1. Pt2MgGa [P4/mmm]: LAK energy of formation -0.76 eV/atom
2. In2SnSe [I-42d]: DFT (LDA) volume 32.1 Å³/atom
3. TiSnS4 [I-4]: B1WC computed smallest direct gap 2.285 eV
4. ordered Ga0.5Al0.5Sb [Pmc2_1]: BLYP (remark: doubtful: it includes the strain energy of another functional's geometry) energy of formation -0.27 eV/atom